Ta7Co6 intermetallic in R-3m, +1% uniaxial strain along [0001]; GGA-PBEsol; cell volume per atom: 14 Å³ per atom
Mg4SnSiO8 in P3m1, +1% uniaxial strain along [1-100]; PET-OMAD-S (machine-learned potential); cell volume per atom: 11 Å³ per atom
NbB3 (niobium boride) in R-3m; TM; cell volume per atom: 9 Å³ per atom
Sr3Cu2Fe2O5S2 in I4/mmm, -1% biaxial strain in the (001) plane; SevenNet-l3i5 (machine-learned potential); cell volume per atom: 15 Å³ per atom
Fe3Ni2 in P4/mmm; GGA-PBEsol; cell volume per atom: 11 Å³ per atom
Fr2PdF6 (francium palladium fluoride) in Fm-3m; GGA-PBEsol; cell volume per atom: 21 Å³ per atom
Bi3Se3O2 in I4/mmm; rev-vdW-DF2; cell volume per atom: 23 Å³ per atom
Ru4NiAl5 in C2/m, +3% uniaxial strain along [010]; r²SCAN; cell volume per atom: 13 Å³ per atom
HgZnSe2 (mercury zinc selenide) in Cm, +0.75% uniaxial strain along [11-20]; HSE; cell volume per atom: 26 Å³ per atom
Al2Ga3N3As2 in C2, -1.5% biaxial strain in the (001) plane; GGA-PBEsol; cell volume per atom: 14 Å³ per atom
Fe2B3 (iron boride) in Cmcm; HSE (remark: doubtful); cell volume per atom: 8 Å³ per atom
Hf3TiCr2Si4 (hafnium titanium chromium silicide) in Amm2; GGA-PBEsol; cell volume per atom: 15 Å³ per atom
MoRu5 in Cmmm; HSE; cell volume per atom: 14 Å³ per atom
CdZrN2 (cadmium zirconium nitride) in I41/amd, +1% uniaxial strain along [001]; GGA-PBEsol; cell volume per atom: 13 Å³ per atom
Na2BaSiSe4 in I-42m; GGA-PBEsol; cell volume per atom: 27 Å³ per atom
In6AlP5Sb2 in R3m; r²SCAN; cell volume per atom: 27 Å³ per atom